DFT results

We ran ωB97X-D3(BJ) on the pre-reactive complex for the silylation reaction CuI + SiHCl₃ → Cu(SiCl₃) + HI in the gas phase (2S+1 = 1) and found that its Cu-I distance (bond that the reaction breaks) is 2.37 Å, its Cu-I Mayer bond order (bond that the reaction breaks) is 1.05, its H-Si distance (bond that the reaction breaks) is 1.46 Å, its H-Si Mayer bond order (bond that the reaction breaks) is 0.95, its Cu-Si distance (bond that the reaction forms) is 2.96 Å and its Cu-Si Mayer bond order (bond that the reaction forms) is 0.07.